{"formula": "SnK2As2S6", "sg": "P-3, no. 147", "case": "absolute temperature 300 K", "xc": "r²SCAN+rVV10", "median free path (heat carriers) [nm]": 15, "median speed (heat carriers) [km/s]": 2.1, "median lifetime (heat carriers) [ps]": 5.5}
{"formula": "HfMnCu2S4", "sg": "I-42m, no. 121", "case": "absolute temperature 300 K", "xc": "r²SCAN", "median free path (heat carriers) [nm]": 55, "median speed (heat carriers) [km/s]": 1.8, "median lifetime (heat carriers) [ps]": 27}
{"formula": "ZrCaGeO5", "sg": "P-1, no. 2", "case": "absolute temperature 300 K", "xc": "r²SCAN", "median free path (heat carriers) [nm]": 5.8, "median speed (heat carriers) [km/s]": 3.3, "median lifetime (heat carriers) [ps]": 2.3}
{"formula": "ZrMgBa2Se5", "sg": "Cmc21, no. 36", "case": "absolute temperature 300 K", "xc": "r²SCAN+rVV10", "median free path (heat carriers) [nm]": 15, "median speed (heat carriers) [km/s]": 1.8, "median lifetime (heat carriers) [ps]": 8.8}
{"formula": "YRbTe2", "sg": "P63/mmc, no. 194", "case": "absolute temperature 600 K", "xc": "r²SCAN+rVV10", "median free path (heat carriers) [nm]": 7.3, "median speed (heat carriers) [km/s]": 1.6, "median lifetime (heat carriers) [ps]": 5.2}
{"formula": "GaCo2Nb2Sb", "sg": "I-42d, no. 122", "case": "absolute temperature 300 K", "xc": "r²SCAN", "median free path (heat carriers) [nm]": 54, "median speed (heat carriers) [km/s]": 3.1, "median lifetime (heat carriers) [ps]": 16}
{"formula": "NaNbS2", "sg": "P63/mmc", "case": "at 600 K", "xc": "r²SCAN", "median free path (heat carriers) [nm]": 16, "median speed (heat carriers) [km/s]": 3.2, "median lifetime (heat carriers) [ps]": 5.0}
{"formula": "ZnBiCsTe3", "sg": "Cmcm, no. 63", "case": "absolute temperature 300 K", "xc": "r²SCAN+rVV10", "median free path (heat carriers) [nm]": 11, "median speed (heat carriers) [km/s]": 1.2, "median lifetime (heat carriers) [ps]": 9.1}